Simulation summary

The ledge along [010] on the (100) surface terminated by the Al layer of cubic nickel monoaluminide [Pm-3m, no. 221] (stepped (401) surface, terraces 11.4 Å across, non-reconstructed one-layer step, edge termination of second-lowest PBEsol formation energy with chemical potentials halfway between their limits, most undercoordinated atom Al (6 neighbors), Al-enriched by 0.5 atoms per repeat length compared with bulk and terraces) was studied in LDA on rescaled PBEsol geometries (remark: such dipoles came out smaller than the few measured ones), where its step dipole moment per period (positive if it lowers the work function) equals -0.083 D.
the dissociative attachment process e + ZrF(OH) → F + Zr(OH)⁻ in the gas phase was studied in B2GP-PLYP-D3(BJ)//ωB97X-D3(BJ) (remark: not checked against measurements; a ground state's spin is unsure; spin-contaminated), where its thermochemical threshold energy at 0 K equals 6.31 eV.
Within ωB97M-V//ωB97X-D3(BJ), gaseous Ta(NtBu)Br (name: bromo(tert-butylimido)tantalum) (remark: a ground state's spin is unsure; spin-contaminated) is found to have a ground-state spin multiplicity of 1.
Within rev-vdW-DF2, the reaction Ru(CH3)Cp(CO)2* + O* → Ru(CH2)Cp(CO)2* + OH* on Ru(0001) (remark: this method missed its lab check) is found to have an activation barrier from the separately adsorbed reactants of 1.33 eV.
Within ωB97M-V/C-PCM//B3LYP-D4, the aqueous cleavage of the Si-H bond of Si(AsH2)(SiH3)(OH)-H (a cluster model of silicon with arsenic) by HF (extra explicit waters: 3, etchant: 1 M, mechanism: associative) (remark: this method missed its lab check) is found to have a Gibbs energy of the reactant complex relative to the separated reactants (25 °C) of 22.2 kJ/mol, a Gibbs energy of the first transition state relative to the separated reactants (Si-F forms and H transfer, 25 °C) of 61.0 kJ/mol, a Gibbs energy of the intermediate relative to the separated reactants (adduct, 25 °C) of 54.6 kJ/mol, a Gibbs energy of the second transition state relative to the separated reactants (Si-H breaks and H transfer, 25 °C) of 71.0 kJ/mol and a Gibbs energy of the product complex relative to the separated reactants (25 °C) of -68.9 kJ/mol.
A F substitutional on O (F_{O}) in monoclinic HZO [Pc, no. 7] (polar orthorhombic phase, Hf and Zr in alternate (001) planes, charge 0, spin 1/2, on the O site with 1 Hf and 2 Zr at a mean 2.11 Å, about C1 symmetry, nucleus: Hf with 7 O at 2.05 to 2.25 Å, 3.25 Å from the atom with the most spin) was studied in HSE06 (remark: hardly checked against measurements for such a metal; the isotropic part lacks core polarization), where its principal ¹⁷⁷Hf hyperfine value (smallest in size) equals -2.99 MHz, its principal ¹⁷⁷Hf hyperfine value (middle in size) equals -9.65 MHz and its principal ¹⁷⁷Hf hyperfine value (largest in size) equals -11.5 MHz.
Within LDA on r2SCAN geometries, the stacking fault with Zhdanov notation (3,3) on (0001) in hexagonal silicon carbide [P63mc, no. 186] (4H polytype, Zhdanov notation read towards the Si face) is found to have a step in an electron's potential energy across the fault (going towards the cation face) of -0.124 eV.
A Si dangling bond (backed by three Si, a centre of the Pb family) near the interface of (111) silicon with a SiO2 overlayer (1.1 Å deep in Si, measured from interface 1) was studied in r²SCAN (remark: one site in one model; shallow levels aren't counted), where its stable charge across the gap of Si equals 0.00 e.
P on Ga's site in zinc-blende GaSb [F-43m] (neutral, 1e20 defects/cm³) was studied in r2SCAN + T-matrix and Boltzmann transport (remark: this method missed its lab check; rough, as its electronic state depends on the k-points), where its mean phonon-defect scattering rate (0.5 THz) equals 1.2 ns⁻¹, its mean phonon-defect scattering rate (1 THz) equals 68 ns⁻¹, its mean phonon-defect scattering rate (1.5 THz) equals 94 ns⁻¹, its mean phonon-defect scattering rate (2 THz) equals 45 ns⁻¹ and its mean phonon-defect scattering rate (3 THz) equals 11 ns⁻¹.
Within r²SCAN, an O atom (bonded to 2 In and 1 Ga; 1.69 Å from the defect) at interstitial H (charge -1; as a hydroxyl; nearest metals Zn at 2.5 Å, Zn at 2.6 Å, In at 2.6 Å, In at 2.8 Å and Ga at 2.8 Å) in In-Ga-Zn oxide (amorphous, 2:1:1 metal atomic ratio) (remark: such values missed their lab check; a learned potential made the glass; metals trap two of the electrons, and in HSE06 such forms are almost never as stable as charge +1; includes a lasting rearrangement of the glass) is found to have a quadrupole coupling C_Q of ¹⁷O of 2.61 MHz and a field-gradient asymmetry η of 0.59.
the gas-phase dissociative electron attachment e⁻ + AlMe3(NH3) → AlMe3⁻ + NH3 was studied in CCSD(T)//ωB97X-D3(BJ) (remark: not checked against measurements), where its thermochemical threshold energy at 0 K equals 1.02 eV.
Within HSE06 on r2SCAN geometries, an O atom (bonded to 4 In; 3.18 Å from the defect) at an O vacancy holding one H (charge -1; as H on metal; the missing O was bonded to 3 In and 1 Zn; nearest metals Zn at 1.7 Å, In at 2.1 Å, In at 2.4 Å, In at 2.5 Å and In at 3.5 Å) in In-Ga-Zn oxide (amorphous, 3:1:2 metal atomic ratio) (remark: such values missed their lab check; a learned potential made the glass; it may ionize in a larger cell; metals trap two of the electrons, and in HSE06 such forms are almost never as stable as charge +1) is found to have a quadrupole coupling C_Q of ¹⁷O of 1.76 MHz.
wurtzite GaN with Li on 8.33% of the cation sites and Ta on 8.33% of the cation sites (stress-free, one quasi-random Ga40Li4Ta4N48 cell) was studied in r2SCAN+rVV10, where its mean Bader charge of Ga equals 1.66 e, its mean Bader charge of Li equals 0.88 e, its mean Bader charge of Ta equals 2.52 e and its mean Bader charge of N equals -1.67 e.
Within PBE0-D3(BJ)//ωB97X-D3(BJ), the gas-phase dissociative ionization e⁻ + CuCl(CNMe) → Cu(CNMe)⁺ + Cl + 2 e⁻ (CNMe: methyl isocyanide) (remark: not checked against measurements) is found to have a thermochemical threshold energy at 0 K of 10.70 eV.
The Ta interstitial (Ta_{i}) in cubic In4AsP3 [P-43m, no. 215] (atomically ordered alloy) was studied in HSE06 (remark: a lower state may be missing; spin-orbit coupling matters here, and is left out; less sure for a partly filled d or f shell; this method missed its lab check), where its transition level above valence band (+2/+1) equals 1.04 eV and its transition level below conduction band (+2/+1) equals 0.10 eV.
A H–N defect pair (H_{i}–N_{i}) in monoclinic hafnia [P21/c, no. 14] (-1 charge state, S = 1/2, symmetry close to C1) was studied in PBEsol on HSE06 geometries (remark: this charge is never the stable one), where its net spin on all the H atoms equals 0.02 electrons, its net spin on all the Hf atoms equals 0.04 electrons, its net spin on all the N atoms equals 0.50 electrons and its net spin on all the O atoms equals 0.44 electrons.
Within LAK on r2SCAN geometries, an O atom (bonded to 3 In and 1 Zn; 3.23 Å from the defect) at interstitial H (charge -1; as H on metal; nearest metals In at 1.8 Å, Zn at 1.8 Å, Ga at 2.8 Å, In at 2.9 Å and Zn at 3.0 Å) in In-Ga-Zn oxide (amorphous, 4:2:3 metal atomic ratio) (remark: such values missed their lab check; a learned potential made the glass; usually not the lowest form at this charge) is found to have a quadrupole coupling C_Q of ¹⁷O of 1.58 MHz.
Within optB88-vdW//rev-vdW-DF2, the elementary step CH2CO* + * → CHCO* + H* on Rh(111) (remark: the same calculation in rev-vdW-DF2 missed its lab check) is found to have an activation barrier from the adsorbed reactant of 0.55 eV and an energy of the transition state relative to the gas-phase reactant of -1.16 eV.
Within DD-RSH-CAM, a Ta substitutional on Sn (Ta_{Sn}) in rutile stannic oxide [P42/mnm, no. 136] (remark: a further charge may be stable; this method missed its lab check) is found to have a highest stable charge of 1 e and a lowest stable charge of 0.00 e.
Within r2SCAN+rVV10, the reaction Si-C + H2 → Si-H + H-C of one molecule with one Si-C bond in amorphous SiOCN containing 11 atomic percent hydrogen (modeled as Si40O40N18C10H14) (at one 1.93 Å bond picked as typical, with the attacked Si bonded to 1 O, 1 N and 2 C, and the leaving C to 4 Si at angles of 102°, 107° and 113° to the bond) (remark: barely checked against measurements; the glass is a bond-switching model; other bonds change too; probably about 0.2 eV too low, to judge by coupled cluster on molecules) is found to have a transition-state energy (relative to the free gas and the empty glass) of 2.77 eV and an activation barrier (from the molecule's lowest state beside the bond) of 0.97 eV.
Within ωB97X-D3(BJ), gaseous BaMe2 (name: dimethylbarium) is found to have a zero-point energy of 1.735 eV.
a free-standing ZrO2 slab (parent phase: polar orthorhombic Pca21, orientation: (010), cation layers: 6) (bulk spontaneous polarization along [001], 2×1 surface supercell, clean faces) was studied in r2SCAN+rVV10 (remark: not checked against measurements), where its effective coordination number in cation layer 1 (counted from the surface, mean of both faces) equals 5.1, its effective coordination number in cation layer 2 (counted from the surface, mean of both faces) equals 6.5 and its effective coordination number in cation layer 3 (counted from the surface, mean of both faces) equals 6.7.
A Zn atom (bonded to 4 O; 2.61 Å from the defect) at an O vacancy holding two H (charge +2; as one H on metal and a hydroxyl; the missing O was bonded to 3 Ga; nearest metals Ga at 1.8 Å, Ga at 2.4 Å, Ga at 2.8 Å, Ga at 2.9 Å and Ga at 3.1 Å) in In-Ga-Zn oxide (amorphous, 1:4:1 metal atomic ratio) was studied in LAK on r2SCAN geometries (remark: such values missed their lab check; a learned potential made the glass; the sign means little, as η is near 1), where its quadrupole coupling C_Q of ⁶⁷Zn equals 16.7 MHz.
Within CCSD(T)//PBE0-D3(BJ), the gas-phase reaction Sr(dmap)2 + H2O → Sr(OH)(dmap) + Hdmap (dmap: 1-dimethylamino-2-propoxo) (remark: not checked against measurements) is found to have a reaction enthalpy at 298 K of 53.8 kJ/mol.